Q: What does scalar-relativistic r2SCAN give for a pair of neutral Fe and Mo atoms in vacuum (lowest-energy spin-unrestricted solution found)?
A: The expectation value of the total spin-squared operator S² at r = 1.2 Å is 2.34, the expectation value of the total spin-squared operator S² at r = 1.3 Å is 2.31, the expectation value of the total spin-squared operator S² at r = 1.4 Å is 2.23, the expectation value of the total spin-squared operator S² at r = 1.5 Å is 2.16, the expectation value of the total spin-squared operator S² at r = 1.6 Å is 2.11 and the expectation value of the total spin-squared operator S² at r = 1.8 Å is 3.11.

Task: estimate the scalar-relativistic r2SCAN result for a pair of neutral Y and Au atoms in vacuum (lowest-energy spin-unrestricted solution found).
Answer: expectation value of the total spin-squared operator S² at r = 0.8 Å 2.03, expectation value of the total spin-squared operator S² at r = 0.9 Å 2.03, expectation value of the total spin-squared operator S² at r = 1 Å 2.02, expectation value of the total spin-squared operator S² at r = 1.1 Å 2.02, expectation value of the total spin-squared operator S² at r = 1.2 Å 2.02 and expectation value of the total spin-squared operator S² at r = 1.3 Å 2.01

Task: estimate the scalar-relativistic r2SCAN result for a pair of neutral He and Pt atoms in vacuum (lowest-energy spin-unrestricted solution found).
Answer: expectation value of the total spin-squared operator S² at r = 1.4 Å 0.00, expectation value of the total spin-squared operator S² at r = 1.5 Å 0.00, expectation value of the total spin-squared operator S² at r = 1.6 Å 0.00, expectation value of the total spin-squared operator S² at r = 1.8 Å 2.00, expectation value of the total spin-squared operator S² at r = 2 Å 2.00 and expectation value of the total spin-squared operator S² at r = 2.2 Å 2.00

Q: What does scalar-relativistic r2SCAN give for an isolated pair of neutral Mo atoms (lowest electronic state found, spin-unrestricted)?
A: The expectation value of the total spin-squared operator S² at r = 1.3 Å is 0.42, the expectation value of the total spin-squared operator S² at r = 1.4 Å is 0.40, the expectation value of the total spin-squared operator S² at r = 1.5 Å is 0.34, the expectation value of the total spin-squared operator S² at r = 1.6 Å is 0.26, the expectation value of the total spin-squared operator S² at r = 1.8 Å is 0.75 and the expectation value of the total spin-squared operator S² at r = 2 Å is 2.05.

Q: What does scalar-relativistic r2SCAN give for a pair of neutral He and Tl atoms in vacuum (lowest-energy spin-unrestricted solution found)?
A: The expectation value of the total spin-squared operator S² at r = 2.4 Å is 0.75, the expectation value of the total spin-squared operator S² at r = 2.6 Å is 0.75 and the expectation value of the total spin-squared operator S² at r = 2.8 Å is 0.75.

Task: estimate the scalar-relativistic r2SCAN result for a pair of neutral H and Kr atoms in vacuum (lowest-energy spin-unrestricted solution found).
Answer: expectation value of the total spin-squared operator S² at r = 0.05 Å 0.75, expectation value of the total spin-squared operator S² at r = 0.07 Å 0.75, expectation value of the total spin-squared operator S² at r = 0.1 Å 0.75, expectation value of the total spin-squared operator S² at r = 0.125 Å 0.75, expectation value of the total spin-squared operator S² at r = 0.15 Å 0.75 and expectation value of the total spin-squared operator S² at r = 0.2 Å 0.75

Q: What does scalar-relativistic r2SCAN give for a pair of neutral B and Al atoms in vacuum (lowest-energy spin-unrestricted solution found)?
A: The expectation value of the total spin-squared operator S² at r = 0.07 Å is 0.00, the expectation value of the total spin-squared operator S² at r = 0.1 Å is 0.00, the expectation value of the total spin-squared operator S² at r = 0.125 Å is 0.00, the expectation value of the total spin-squared operator S² at r = 0.15 Å is 0.00, the expectation value of the total spin-squared operator S² at r = 0.2 Å is 0.00 and the expectation value of the total spin-squared operator S² at r = 0.25 Å is 2.01.

Q: What does scalar-relativistic r2SCAN give for a pair of neutral Ne and La atoms in vacuum (lowest-energy spin-unrestricted solution found)?
A: The expectation value of the total spin-squared operator S² at r = 0.2 Å is 0.75, the expectation value of the total spin-squared operator S² at r = 0.25 Å is 0.75, the expectation value of the total spin-squared operator S² at r = 0.3 Å is 0.75, the expectation value of the total spin-squared operator S² at r = 0.35 Å is 0.75, the expectation value of the total spin-squared operator S² at r = 0.4 Å is 0.75 and the expectation value of the total spin-squared operator S² at r = 0.45 Å is 3.76.

Q: What does scalar-relativistic r2SCAN give for a pair of neutral Si and Fe atoms in vacuum (lowest-energy spin-unrestricted solution found)?
A: The expectation value of the total spin-squared operator S² at r = 0.2 Å is 2.01, the expectation value of the total spin-squared operator S² at r = 0.25 Å is 2.01, the expectation value of the total spin-squared operator S² at r = 0.3 Å is 0.00, the expectation value of the total spin-squared operator S² at r = 0.35 Å is 0.00, the expectation value of the total spin-squared operator S² at r = 0.4 Å is 0.00 and the expectation value of the total spin-squared operator S² at r = 0.45 Å is 0.00.

Task: estimate the scalar-relativistic r2SCAN result for a pair of neutral V and Os atoms in vacuum (lowest-energy spin-unrestricted solution found).
Answer: expectation value of the total spin-squared operator S² at r = 0.7 Å 0.79, expectation value of the total spin-squared operator S² at r = 0.8 Å 0.77, expectation value of the total spin-squared operator S² at r = 0.9 Å 0.77, expectation value of the total spin-squared operator S² at r = 1 Å 0.77, expectation value of the total spin-squared operator S² at r = 1.1 Å 0.77 and expectation value of the total spin-squared operator S² at r = 1.2 Å 0.78

Task: estimate the scalar-relativistic r2SCAN result for an isolated pair of neutral Zr and Sn atoms (lowest electronic state found, spin-unrestricted).
Answer: expectation value of the total spin-squared operator S² at r = 0.7 Å 2.00, expectation value of the total spin-squared operator S² at r = 0.8 Å 2.00, expectation value of the total spin-squared operator S² at r = 0.9 Å 2.01, expectation value of the total spin-squared operator S² at r = 1 Å 2.01, expectation value of the total spin-squared operator S² at r = 1.1 Å 2.01 and expectation value of the total spin-squared operator S² at r = 1.2 Å 2.01

Q: What does scalar-relativistic r2SCAN give for a pair of neutral Fe and Xe atoms in vacuum (lowest-energy spin-unrestricted solution found)?
A: The expectation value of the total spin-squared operator S² at r = 2.2 Å is 6.02, the expectation value of the total spin-squared operator S² at r = 2.4 Å is 6.02, the expectation value of the total spin-squared operator S² at r = 2.6 Å is 6.02, the expectation value of the total spin-squared operator S² at r = 2.8 Å is 6.02, the expectation value of the total spin-squared operator S² at r = 3 Å is 6.02 and the expectation value of the total spin-squared operator S² at r = 3.25 Å is 6.02.

Task: estimate the scalar-relativistic r2SCAN result for an isolated pair of neutral Mg and K atoms (lowest electronic state found, spin-unrestricted).
Answer: expectation value of the total spin-squared operator S² at r = 0.9 Å 0.77, expectation value of the total spin-squared operator S² at r = 1 Å 0.78, expectation value of the total spin-squared operator S² at r = 1.1 Å 0.82, expectation value of the total spin-squared operator S² at r = 1.2 Å 0.80, expectation value of the total spin-squared operator S² at r = 1.3 Å 0.79 and expectation value of the total spin-squared operator S² at r = 1.4 Å 0.79

Task: estimate the scalar-relativistic r2SCAN result for an isolated pair of neutral Fe and Y atoms (lowest electronic state found, spin-unrestricted).
Answer: expectation value of the total spin-squared operator S² at r = 0.6 Å 0.76, expectation value of the total spin-squared operator S² at r = 0.7 Å 0.77, expectation value of the total spin-squared operator S² at r = 0.8 Å 0.76, expectation value of the total spin-squared operator S² at r = 0.9 Å 0.75, expectation value of the total spin-squared operator S² at r = 1 Å 0.75 and expectation value of the total spin-squared operator S² at r = 1.1 Å 0.75

Q: What does scalar-relativistic r2SCAN give for a pair of neutral Ne and Pb atoms in vacuum (lowest-energy spin-unrestricted solution found)?
A: The expectation value of the total spin-squared operator S² at r = 0.25 Å is 2.01, the expectation value of the total spin-squared operator S² at r = 0.3 Å is 0.00, the expectation value of the total spin-squared operator S² at r = 0.35 Å is 2.01, the expectation value of the total spin-squared operator S² at r = 0.4 Å is 2.01, the expectation value of the total spin-squared operator S² at r = 0.45 Å is 2.01 and the expectation value of the total spin-squared operator S² at r = 0.5 Å is 2.01.

Q: What does scalar-relativistic r2SCAN give for a pair of neutral Ga and Sb atoms in vacuum (lowest-energy spin-unrestricted solution found)?
A: The expectation value of the total spin-squared operator S² at r = 0.3 Å is 0.00, the expectation value of the total spin-squared operator S² at r = 0.35 Å is 2.00, the expectation value of the total spin-squared operator S² at r = 0.4 Å is 1.00, the expectation value of the total spin-squared operator S² at r = 0.45 Å is 2.01, the expectation value of the total spin-squared operator S² at r = 0.5 Å is 2.01 and the expectation value of the total spin-squared operator S² at r = 0.6 Å is 0.07.